First-principles data

With r2SCAN+rVV10, we obtain for monoclinic ordered In₀.₂Ga₀.₈N (Cm, no. 8) (under 3 GPa) an electron band mass of 0.14 m_e. Calculations on O1-NiO₂ (P-3m1, no. 164) (ε_[1-100] = -0.8%, uniaxial) with rVV10 (remark: doubtful: it relaxed to a cell whose proportions differ from the given one's by over 8%) yield an electron band mass of 0.74 m_e. With vdW-DF-C09, we obtain for cubic LiNbRhTl (F-43m, no. 216) an electron band mass of 0.32 m_e. Calculations on triclinic N (P-1, no. 2) (ε_[010] = -1.5%, uniaxial) with DFT-LDA yield an electron band mass of 1.34 m_e.